{"formula": "holmium manganese gallium silicide Ho₃Mn₃Ga₂Si", "sg": "P-62m, no. 189", "xc": "r²SCAN", "remark": "metallic, and in good metals electrons carry most of the heat", "bulk over shear modulus": 1.40, "longitudinal sound speed [km/s]": 4.44, "transverse sound speed [km/s]": 2.69, "mean sound speed [km/s]": 2.97, "Debye temperature [K]": 327, "minimum lattice thermal conductivity [W/(m K)]": 0.75}